## antipolar orthorhombic (Pbca) HfO$_{2}$ co-doped with 12.5 cat.% Sc and 12.5 cat.% Nb, fully relaxed, single Hf$_{24}$Sc$_{4}$Nb$_{4}$O$_{64}$ SQS
r²SCAN+rVV10 results
effective coordination of O atoms: 3.4
mean O bond length: 2.118 Å

## a-InGaZnO (In:Ga:Zn = 10:1:1), O atom (bonded to 3 In; 3.13 Å from the defect) at an O vacancy holding one H (charge +1; as H on metal; the missing O was bonded to 4 In; nearest metals In at 2.2 Å, In at 2.2 Å, In at 2.3 Å, In at 2.3 Å and In at 3.4 Å)
r2SCAN results
remark: such values missed their lab check; a learned potential made the glass
C_Q(¹⁷O): 2.54 MHz
asymmetry parameter of the nuclear quadrupole interaction: 0.70

## wurtzite AlN co-doped with Mg (16.7% of cation sites) and V (8.33% of cation sites), cell relaxed to zero stress, single Al$_{36}$Mg$_{8}$V$_{4}$N$_{48}$ SQS, lowest-energy polarization inversion path found with no imposed uniformity, 48 f.u.
PBEsol results
remark: not checked against measurements
ferroelectric switching barrier: 79.1 meV per formula unit

## BN in F-43m, Ti on B's site, charge +1, no free-carrier scattering
HSE06 (partly with r²SCAN force constants) + T-matrix and Boltzmann transport results
remark: the same calculation in r2SCAN missed its lab check on dopants that give free carriers; the defect's scattering is probably a little low; from a small supercell, whose images affect the defect strongly
defect density required to reduce the lattice thermal conductivity by 10% at 300 K: 2.7e+18 cm⁻³
defect density required to reduce the lattice thermal conductivity by 50% at 300 K: 5.1e+19 cm⁻³

## α-cristobalite SiO2(101) with 4.9 single silanols per nm², F atom (in F4H2NW; bonded to W; accepting 2 H bonds from O; one of 4 alike) of the adsorbed product of the step O-WF5* + NH3 → O-WF4(NH2)* + HF (earlier: WF6 binds at O-H and loses F as HF), coverage 0.61 per nm²
r²SCAN+rVV10 results
remark: the product may have lower forms
bond distance R(F–W): 1.93 Å
minimum H-to-acceptor distance in H-bonds accepted from oxygen donors: 1.85 Å
Δz above the uppermost heavy atom of the adsorbate-free surface: 1.1 Å

## loss of Br⁺ from gas-phase SnFBr$_{3}$⁺ leaving neutral SnFBr$_{2}$
ωB97M-V//ωB97X-D3(BJ) results
remark: not checked against measurements
energy of dissociation at 0 K: 3.99 eV

## clean (010) face of orthorhombic NiSi (Pnma, shortest axis b), surface Si atom (bonded to H, 4 Ni and Si; 0.2 Å above the adsorbate-free surface's top heavy atom) beside reacted HCl (split into Cl (on Si) and H (on Si)), adsorbed at a surface density of 0.89 × 10¹⁴ per cm²
r²SCAN ΔSCF on r²SCAN+rVV10 geometries results
remark: its lab check passed, but had no case like this; the thin slab distorts; the surface is metastable, as it has a lower form; other products may be lower
Si 2p3/2 binding energy (referenced to the Fermi level, calibrated to one measured line): 99.13 eV
E$_{B}$(Si 2p3/2) − E$_{B}$(substrate Si 2p3/2): -0.44 eV
Si 2p3/2 CLS in the initial-state approximation, relative to the substrate peak: -0.54 eV
core-hole screening contribution to the Si 2p3/2 BE shift relative to the substrate signal: 0.10 eV

## gaseous Ir(OMe)2, name: dimethoxoiridium
ωB97M-V//ωB97X-D3(BJ) results
remark: not checked against measurements
VDE of the anion: 2.02 eV

## a single W adatom on one layer of pseudomorphic Nb on W(110)
transition-state theory on PBEsol with r²SCAN+rVV10's prefactor results
remark: not checked against measurements; functionals disagree on its spin; the added element's arrangement is assumed
rate constant k$_{hop}$(25 °C) per path, easiest direction: 21000 s⁻¹
rate constant k$_{hop}$(100 °C) per path, easiest direction: 800000 s⁻¹
rate constant k$_{hop}$(250 °C) per path, easiest direction: 5e+07 s⁻¹
rate constant k$_{hop}$(400 °C) per path, easiest direction: 4.9e+08 s⁻¹

## loss of one F atom from adsorbed CH$_{3}$F to the Rh(111) surface, leaving CH$_{3}$* and F*
r²SCAN+rVV10//rev-vdW-DF2 results
remark: not checked against measurements; the slab's lower magnetic state isn't used
energy change of the surface reaction, each species adsorbed on its own: -0.70 eV

## N$_{2}$ adsorption complex on OH-covered amorphous InGaZnO$_{4}$, with 6.9 OH groups/nm², 0.86 intact molecules per nm²
r²SCAN+rVV10 results
remark: not checked against measurements; one small patch, and a learned potential made the glass; the surface is metastable, as it has a lower form
binding energy to the surface (negative if bound): -0.23 eV

## loss of one H atom from adsorbed C$_{2}$H$_{5}$ to the Ni(111) surface, leaving CH$_{3}$CH* and H*
rev-vdW-DF2 results
C-H bond length in the transition state (breaking bond): 1.61 Å
TS imaginary mode frequency with a frozen slab (absolute value): 863 cm⁻¹
total net Bader charge of the adsorbed species in the TS geometry: -0.31 e
zero-point energy correction to the forward activation energy: -0.14 eV